Computed values

| crystal | symmetry | case | method | remark | result |
|---|---|---|---|---|---|
| TaKSeS | P6_3mc | - | r2SCAN+rVV10 | - | B0 77 GPa |
| titania | P-3m1 | - | B3LYP | - | magnetic moment per atom 0.00 μ_B/atom |
| SrMgMo3O8 | P63mc | (10-11) surface | r2SCAN+U | may be polar | surface energy 1.09 J m-2 |
| TaAgS2 | P6_3/mmc | - | r2SCAN+rVV10 | - | formation enthalpy -0.90 eV/atom |
| Mg4GeP4 | P-43m | - | r2SCAN meta-GGA | - | D_calc 2.48 g/cm³; energy relative to the most stable decomposition products 304 meV per atom; atomization energy per atom 3.03 eV/atom; total DOS at the Fermi energy 0.19 per eV per atom |
| Mo2NH | I4_1/amd | - | r2SCAN meta-GGA | - | magnetic moment per atom 0.00 μ_B/atom |
| InZnKAs2 | Pnma | wavelength: 940, thickness: 600, diameter: 5, bias: 1.2, gap: HSE06, bands: hse06 | AMSET (on HSE06's bands) | - | electron mobility in the photodiode 1132.1 cm²/Vs; hole drift mobility in the photodiode 110.8 cm²/Vs |
| Nb2BeO4 | P6_3/mmc | - | r2SCAN meta-GGA | - | B0 184 GPa |
| WAl6O12 | R-3 | - | HSE06 hybrid DFT | - | calculated bandgap 4.28 eV |
| TaPbBa2O6 (10-11) | R-3 | - | DFT-LDA | perhaps lowered by a distortion | surface energy 0.47 J m-2 |
| CsCo2As2 | P-3m1 | - | r2SCAN+DMFT at 600 K with no U on the anions and a fixed double counting, paramagnetic, from the conductivity under 0.5 eV | - | DMFT plasma frequency from the optical conductivity below 0.5 eV 3.17 eV |
| Al4Mg3C4S | P6_3/mmc | - | r2SCAN with the gap of HSE06, with independent particles | - | thin-film extinction coefficient (k) at λ = 633 nm 0.00; n_film(633 nm) 2.66 |